We ran PET-OMat-S (machine-learned potential) on Li6VPO8 (Pm, monoclinic) and found that its average volume per atom is 10.4 A^3/atom.
We ran PBEsol on B-type Sc2O3(100) surface (C2/m, monoclinic) (17.2 Å thin film) and found that its E_surf is 1.20 J m-2.
When Co3Al4(010) surface (Cm, monoclinic) (4.1 Å thin film) is calculated with PBEsol, the E_surf is 2.39 J m-2.
We ran PBE on Pt3Se2Te4(010) surface (Cm, monoclinic) (7.9 Å thin film) and found that its near-Fermi-level density of states (DOS, window half-width ≈ 0.2 eV) is 0.514 states/eV per atom.
We ran PBE on a (001) film of GeO2 (about 9 Å thick, with Se for the outermost O) and found that its electron affinity is 5.12 eV.
When PtNiGe2(010) surface (P2_1/m, monoclinic) (5.4 Å thin film) is calculated with PBE, the workfunction is 4.71 eV.
We ran PBEsol on TiHfCN(11-20) surface (R-3m, rhombohedral) (6.3 Å thin film) and found that its mean nearest-neighbour distance is 2.043 Å, its slab thickness between the outermost nuclei is 4.681 Å and its closest atom–atom distance is 1.973 Å.
When O_i⁰ in Sb2Se3 (Pnma, orthorhombic) (40-atom supercell, Sb-rich conditions) is calculated with MACE-MPA-0+D3(BJ) (machine-learned potential), the formation energy is -1.26 eV.